Simulation summary

formula, space group, theory, r2SCAN+U mean linear CTE at room temperature [ppm/K], linear expansion coefficient α averaged over 300–1000 K using r2SCAN with a Hubbard U correction [ppm/K], average Grüneisen parameter at room temperature (r2SCAN+U), r2SCAN+U thermal pressure coefficient at room temperature [MPa/K]
Cu7PbCa8F32, "Cmmm, orthorhombic", "r²SCAN+U, quasi-harmonic to first order", 16.2, 17.7, 1.31, 3.60
Mn8Ca3SrO16, "Pm, monoclinic", "r²SCAN+U, quasi-harmonic to first order", 11.0, 12.2, 1.35, 3.94